First-principles data

crystal & symmetry & case & method & density of states within about 0.2 eV of the Fermi energy [states/eV per atom] \\
\hline
Mo2Si & P-62m & on the lattice of Fe2Si & r2SCAN meta-GGA & 0.474 \\
Y2Pt3PdGa2 & P3m1 & - & N12 & 0.510 \\